| Compound | System | Functional | Remark | Result |
|---|---|---|---|---|
| reaction CHCHCHCCH* → CHCHCH* + CHC* on Si-terminated MnP-type RhSi(011) (axes b < a < c) | - | harmonic transition-state theory on RPBE//rev-vdW-DF2 | - | log10 of the forward rate constant in s⁻¹ (200 °C) 0.6; log10 of the forward rate constant in s⁻¹ (300 °C) 2.9; log10 of the forward rate constant in s⁻¹ (400 °C) 4.5; log10 of the backward rate constant in s⁻¹ (300 °C, per site at unit coverages) 2.2 |
| gaseous Mo(C4H6) | name: (butadiene)molybdenum | r2SCAN-D4//ωB97X-D3(BJ) | the singlet is spin-contaminated, so the true gap is probably about twice this; a ground state's spin is unsure | electronic energy of the singlet relative to the triplet 0.31 eV |
| H-transfer step from adsorbed CNH to the Ir(111) surface, CNH* → CN* + H* | - | rev-vdW-DF2 | this method missed its lab check | activation barrier from the adsorbed reactant 1.24 eV |
| Br2 on a Si(100)-(2×1) slab whose dimer atoms each carry one H | coverage 0.85 per nm², intact | RPBE-D3//r2SCAN+rVV10 | not checked against measurements; at best metastable, as a reacted form is lower in r2SCAN+rVV10 | adsorption energy (negative if bound) -0.34 eV |
| gas-phase dissociation NC4H8 → C4H7N (SMILES C1=NCCC1) + H | parent molecule: the neutral radical of the pyrrolidino ligand | ωB97M-V//ωB97X-D3(BJ) | not checked against measurements | bond dissociation energy at 0 K 1.27 eV |
| O_i in a-In-Zn-O (In:Zn = 1:1) | at a site where it rests at charge 0 as a peroxide ion, with O bonded to Zn at 2.16 Å, In at 2.18 Å, In at 2.30 Å, and O bonded to Zn at 2.16 Å, In at 2.16 Å, In at 2.39 Å | r²SCAN | a learned potential made the glass; not checked against measurements, and a related check on crystals missed; the RPA puts such levels lower in energy; one site in one model | transition level below conduction band (0/-2) 0.58 eV |
| α-cristobalite SiO2(101) with 4.9 Si-H per nm² | reaction Si-H* + SiMe3(NMe2) → Si-NMe2* + SiHMe3 (SiMe3(NMe2) = (dimethylamino)trimethylsilane), 1.63 nm² cell, gas at 10 Pa | transition-state theory on rev-vdW-DF2//r2SCAN+rVV10 | this method missed its lab check on sticking probabilities | log10 of the net rate per site in s⁻¹, ignoring competing reactions (150 °C) -16.9; log10 of the net rate per site in s⁻¹, ignoring competing reactions (250 °C) -14.3; log10 of the net rate per site in s⁻¹, ignoring competing reactions (350 °C) -12.4; log10 of the net rate per site in s⁻¹, ignoring competing reactions (450 °C) -11.1 |
| bare (110) face of molybdenum | reaction Mo(C6H6)2 → C12H11Mo* + H* (by C-H scission) at a full inhibitor layer of butanethiol (bound by BuSH → C4H9S* + ½ H2; 5.9 per nm²), less one molecule per cell,, 1.54 nm² cell, gas at 10 Pa | transition-state theory on r2SCAN+rVV10 | not checked against measurements; a spectator ligand has slipped on or left its metal; a structure isn't fully relaxed; with estimated vibrations | log10 of the reaction probability per collision (250 °C) -27.8 |